Crystal	Symmetry	System	Method	Remark	Result
CuAl(010) slab	P21/m	slab thickness = 11.9 Å	vdW-DF-C09	-	density of states within about 0.2 eV of the Fermi level 0.314 states/eV per atom
Cr4Mo(101) slab	I4/m	slab thickness = 10.6 Å	DFT-LDA	-	density of states within about 0.2 eV of the Fermi level 0.961 states/eV per atom
ordered Hf0.5Ti0.5As0.5P0.5(11-20) slab	P-3m1	slab thickness = 9.0 Å	rev-vdW-DF2	-	density of states within about 0.2 eV of the Fermi level 0.586 states/eV per atom
Ga3PdCa3Ge2(10-10) slab	P-62m	slab thickness = 6.0 Å	r2SCAN+SOC	-	density of states within about 0.2 eV of the Fermi level 0.808 states/eV per atom
ordered GaP0.5Sb0.5	-	thin film exposing the (010) face, t_film ≈ 7 Å, surface ∥ parent {11-20}_hex	r2SCAN meta-GGA	doubtful	density of states within about 0.2 eV of the Fermi level 0.373 states/eV per atom
Sc6Mg2N	Fm-3m	-	HISS	-	density of states within about 0.2 eV of the Fermi level 0.586 states/eV per atom
GaSc3	-	thin film exposing the (10-10) face, thickness: approx. 11 Å	HSE06 hybrid DFT	-	density of states within about 0.2 eV of the Fermi level 0.908 states/eV per atom
Pt4BaB4(001) slab	I4/m	slab thickness = 3.5 Å	HSE06 hybrid DFT	-	density of states within about 0.2 eV of the Fermi level 0.253 states/eV per atom
Ca2LaAg2Ge2	-	(11-20) film, about 11 Å thick (on the ordered crystal's own axes), with Au for the outermost Ag	HSEsol	-	density of states within about 0.2 eV of the Fermi level 0.398 states/eV per atom
Mg4Y5Zn	P4/mmm	(110) surface, 10.3 Å film	r2SCAN meta-GGA	-	density of states within about 0.2 eV of the Fermi level 1.248 states/eV per atom
PdPt5(110) slab	P4/mmm	slab thickness = 7.8 Å	HSE06 hybrid DFT	-	density of states within about 0.2 eV of the Fermi level 0.963 states/eV per atom
NpSi(001) slab	Cmcm	slab thickness = 17.0 Å	HISS	-	density of states within about 0.2 eV of the Fermi level 0.469 states/eV per atom
CuCo4Ti5(110) slab	P4/mmm	slab thickness = 4.1 Å	r2SCAN meta-GGA	doubtful	density of states within about 0.2 eV of the Fermi level 0.687 states/eV per atom; spin polarisation near the Fermi level 3.02 %; largest spin moment on one atom 1.139 μB
Pd3Au4	Immm	(010) surface, 9.8 Å film	r2SCAN+SOC	-	density of states within about 0.2 eV of the Fermi level 0.573 states/eV per atom
Pt4Rh3Cr2(001) slab	C2/m	slab thickness = 22.9 Å	DFT-LDA	not the ground state	density of states within about 0.2 eV of the Fermi level 1.446 states/eV per atom; spin polarisation near the Fermi level 22.36 %; largest spin moment on one atom 2.461 μB
MoW2Ta2S10	Cm	ultrathin sheet, 2L	rVV10	-	density of states within about 0.2 eV of the Fermi level 0.276 states/eV per atom
GaCuPdLa	R3m	-	HSE06 hybrid DFT	-	density of states within about 0.2 eV of the Fermi level 0.547 states/eV per atom; mean Fermi velocity 5.188 10⁵ m/s
ZrPd2Ag	P4/mmm	-	HSE06 hybrid DFT	-	density of states within about 0.2 eV of the Fermi level 0.246 states/eV per atom; mean Fermi velocity 8.201 10⁵ m/s
CuRu6Ta5(001) slab	Immm	slab thickness = 19.7 Å	GGA-PBEsol	-	density of states within about 0.2 eV of the Fermi level 0.587 states/eV per atom
Al3Cu2(11-20) slab	P-3m1	slab thickness = 8.2 Å	r2SCAN meta-GGA	doubtful	density of states within about 0.2 eV of the Fermi level 0.232 states/eV per atom
ScAgZn2	Fm-3m	(110) surface, 18.0 Å film	r2SCAN meta-GGA	-	density of states within about 0.2 eV of the Fermi level 0.361 states/eV per atom
Al2Ti(100) slab	Pmmn	slab thickness = 7.7 Å	r2SCAN+rVV10	-	density of states within about 0.2 eV of the Fermi level 0.797 states/eV per atom
Al4Co5Cr(110) slab	P4/mmm	slab thickness = 6.0 Å	GGA-PBEsol	-	density of states within about 0.2 eV of the Fermi level 0.867 states/eV per atom; spin polarisation near the Fermi level 18.56 %; largest spin moment on one atom 1.821 μB
NiPd3Fe2(100) slab	C2/m	slab thickness = 11.8 Å	GGA-PBEsol	-	density of states within about 0.2 eV of the Fermi level 0.830 states/eV per atom; spin polarisation near the Fermi level -61.44 %; largest spin moment on one atom 3.260 μB
Ir2TaScCa	-	thin film exposing the (100) face, roughly 9 Å in thickness, outermost Ir sites occupied by Rh	MS1	-	density of states within about 0.2 eV of the Fermi level 0.708 states/eV per atom; spin polarisation near the Fermi level 8.59 %; largest spin moment on one atom 0.348 μB
Nb11Mo	Cmmm	(010) surface, 13.8 Å film	GGA-PBEsol	-	density of states within about 0.2 eV of the Fermi level 1.308 states/eV per atom
CuAgMg4(100) slab	I422	slab thickness = 13.0 Å	DFT-LDA	-	density of states within about 0.2 eV of the Fermi level 0.451 states/eV per atom
AgCo3Nb2(010) slab	Ama2	slab thickness = 8.3 Å	r2SCAN meta-GGA	-	density of states within about 0.2 eV of the Fermi level 1.105 states/eV per atom
AlRu2W(110) slab	Fm-3m	slab thickness = 10.7 Å	vdW-DF-cx	-	density of states within about 0.2 eV of the Fermi level 0.598 states/eV per atom
Al4CrHf(001) slab	Pmma	slab thickness = 6.6 Å	GGA-PBEsol	-	density of states within about 0.2 eV of the Fermi level 0.567 states/eV per atom; largest spin moment on one atom 2.368 μB
Zn2Cu2Au2Pd(001) slab	C2/m	slab thickness = 6.3 Å	r2SCAN meta-GGA	-	density of states within about 0.2 eV of the Fermi level 0.341 states/eV per atom
Al2Zr3(100) slab	P42/mnm	slab thickness = 15.2 Å	DFT-LDA	-	density of states within about 0.2 eV of the Fermi level 1.185 states/eV per atom